HSE06//r²SCAN+rVV10 gives diamond(100)-(2×1), with one H on each dimer atom, after replacing 7.9 H per nm² by Cl (1.01 nm² slab cell) (remark: r2SCAN+rVV10 missed its lab check on level shifts) an Ev of the slab's upper half relative to E_vac of -7.08 eV and a LUMO energy of the top half of the slab with respect to the vacuum level of -1.22 eV.
HSE06 predicts that a dangling bond on a Ga atom back-bonded to two As and one O, near the interface between Al2O3 and GaAs(001) terminated by Ga (0.8 Å into the GaAs from interface 1, the upper cation-terminated (001) face of GaAs against Al2O3, total charge 0, reaction: among the atoms of Ga• + HF, a step that breaks As-Ga, Al-O and F-H and forms Al-F) (remark: one path at one site in one model; an end point may not be fully relaxed; not checked against measurements) has an EFS − EIS of -0.95 eV.
TASK on r²SCAN geometries gives Ge-doped InAlP2 (P-4m2, 3.12% of In sites substituted, 3.4×10²⁰ cm⁻³) (ordered alloy phase, periodic dopants in the neutral charge state, undoped r2SCAN lattice vectors, spin-orbit effects omitted) (remark: not checked against measurements) a Ge share of the CB edge of 4.5 % and an energy of the minority-spin conduction band edge relative to the majority-spin edge of 0.029 eV.
ωB97M-V//r²SCAN+rVV10 predicts that BCl3 on an initially clean, non-crystalline HfO2 surface (coverage 0.84 per nm², reacted: split into BCl2 (on Hf and O) and Cl (on Hf), 1 B-Cl bond opened) (remark: not checked against measurements; one small patch, and a learned potential made the glass; other products may be lower) has a reactive adsorption energy from the gas (negative if exothermic) of -3.54 eV.
RPBE on r²SCAN geometries gives one impact of a neutral 25 eV Ar atom on tetragonal α-cristobalite SiO2(101) with single silanols (4.9 per square nanometre) and 2.5 added HCl per square nanometre (incident along the normal, aimed at a point 0.1 Å from the highest Si atom, on a line that passes 1.16 Å from H 0.5 Å above the top and 0.81 Å from O 0.1 Å below the top, slab at 0 K, at the moment of the greatest force on the projectile) (remark: not checked against measurements; one trajectory, not a mean) a relative potential energy (reference: substrate at rest, projectile far from the surface) of 7.48 eV.
DD-PBE0 + transition-state theory with r²SCAN prefactors gives missing oxygen atom in a low-density amorphous InGaZnO4 network of 5.53 g/cm³ (independent structural model 3 with 168 atoms) (remark: a learned potential made the glass; not checked against measurements; corrected for the glass's own relaxation) a log₁₀(D / cm² s⁻¹) at 100 °C for EF = E_CBM, including trapping at q = 0 of -26.9, a log₁₀(D / cm² s⁻¹) at 200 °C for EF = E_CBM, including trapping at q = 0 of -21.0, a log₁₀(D / cm² s⁻¹) at 300 °C for EF = E_CBM, including trapping at q = 0 of -17.2 and a log₁₀(D / cm² s⁻¹) at 400 °C for EF = E_CBM, including trapping at q = 0 of -14.5.
r²SCAN on HSE06 geometries gives Ga on Si's site next to Mg on Si's site in 4H-SiC in P63mc (4H polytype, charge -1, spin 1, on the hexagonal site of Si and the quasi-cubic site of Si, about C1 symmetry) (remark: the ground state is unsure) a spin population summed over all C atoms of 1.85 electrons, a spin population summed over all Ga atoms of 0.00 electrons, a spin population summed over all Mg atoms of 0.10 electrons and a spin population summed over all Si atoms of 0.05 electrons.
optB86b-vdW on r²SCAN geometries predicts that Pt(i) diffusion in TaN (tantalum mononitride) in #189 (remark: not checked against measurements; may not be converged with the cell's size) has a highest saddle-point energy along the Pt diffusion path relative to bulk Pt of 10.56 eV.